{"formula": "Cd₂Ta(BO₃)₃", "sg": "C2/c", "case": "gap: G0W0", "xc": "the Bethe-Salpeter equation (on r²SCAN's bands)", "lowest singlet exciton binding energy from the Bethe–Salpeter equation [eV]": 0.850, "splitting between the lowest singlet and the lowest bright exciton [meV]": 0.000, "energy of the first non-dark singlet exciton relative to the lowest singlet [meV]": 0.000, "total oscillator strength per unit volume of the lowest-energy bright exciton [per nm³]": 0.23, "polarization-maximized oscillator strength of the lowest bright excitonic transition [per nm³]": 0.7, "singlet–triplet energy gap ΔEST [meV]": 105.0}